r2SCAN meta-GGA gives a neutral Ir-on-Zn antisite in Sc3Ir2Zn [P4/mmm] (24-atom cell) a DOS within ~0.4 eV of EF of 0.396 states/eV per atom. HSE06 hybrid DFT gives the (010) surface of Mo3CoNi2Si3 [Imm2] (6.1 Å film) a theoretical VBM–CBM gap of 0.00 eV. HISS gives the neutral H_i defect in Nb2CN [P3m1] (32 atoms/cell) a DOS within ~0.4 eV of EF of 0.278 states/eV per atom. DFT (PBEsol) predicts that RuIr2Co [Cm] has a unit-cell parameter a of 9.607 Å, a lattice parameter b of 2.683 Å, a c lattice constant of 4.593 Å, a density of 17.34 g/cm³, a mean NN distance of 2.598 Å and a conventional unit-cell parameter β of 118.3 °. PBEsol+SOC gives the (110) surface of Ba2Cd [I4/mmm] (17.8 Å film) a surface energy σ of 0.43 J/m^2. r2SCAN meta-GGA gives the As_P defect in BaSrPd2P2 [P-3m1] (site fraction 1/8) a unit-cell parameter a of 4.189 Å, a c lattice constant of 9.248 Å, a mean distance between the dopant and its 3 nearest neighbours of 2.506 Å and a relative change in volume per atom of 0.937 %. DD-r2SCANH gives the Cd_Si defect (site 1 of 8) in 24R-SiC (4.17% Cd doping) a theoretical largest eigenvalue gap in the neighborhood of the Fermi level of 1.051 eV, a theoretical energy gap between occupied and unoccupied states of 0.373 eV, a net magnetic moment of the simulation cell (spin only) of 2 μ_B and a highest spin magnetic moment among all atomic sites of 0.336 μ_B. In the lab, undoped SiC (24R, R3m) shows a band gap of 2.73 eV. DFT-LDA gives the neutral V_Zr defect in double perovskite CaHe2ZrF6 (40-atom simulation cell, with respect to the elemental phases) (remark: doubtful: it includes the strain energy of another functional's geometry) a formation energy of 25.28 eV. DFT-LDA predicts that a (001) film of Ca3Mg2In2 (about 10 Å thick (on the ordered crystal's own axes), with Ba for the outermost Ca) has a DOS within ~0.2 eV of EF of 0.588 states/eV per atom. HSE06 hybrid DFT gives the neutral N_i defect in HfZrAsP [R3m] (28 atoms/cell) a DOS within ~0.4 eV of EF of 0.157 states/eV per atom. vdW-DF3-opt2 predicts that Ba2Au3Ge [Pmm2] has a DOS within ~0.4 eV of EF of 0.553 states/eV per atom. PET-OMat-S (machine-learned potential) predicts that Fe2PtNi [I4/mmm] has a lowest zone-centre optic mode frequency (negative when imaginary) of 136.2 1/cm.